formula & functional & remark & thermochemical threshold energy at 0 K [eV] \\
\hline
the gas-phase ion-pair formation e⁻ + GeOI → GeI⁺ + O⁻ + e⁻ & ωB97M-V//ωB97X-D3(BJ) & not checked against measurements & 9.78 \\
gas-phase reaction e + MoOClBr → MoOBr + Cl⁺ + 2e & r2SCAN-D4//ωB97X-D3(BJ) & not checked against measurements & 17.49 \\
gas-phase ion-pair formation e⁻ + Mg(OH)(OtBu) → Mg(OH)⁻ + OtBu⁺ (rearranged) + e⁻ & ωB97M-V//ωB97X-D3(BJ) & not checked against measurements & 8.80 \\
the gas-phase dissociative ionization e⁻ + BCl2I → BClI + Cl⁺ + 2 e⁻ & B2GP-PLYP-D3(BJ)//ωB97X-D3(BJ) & not checked against measurements & 17.83 \\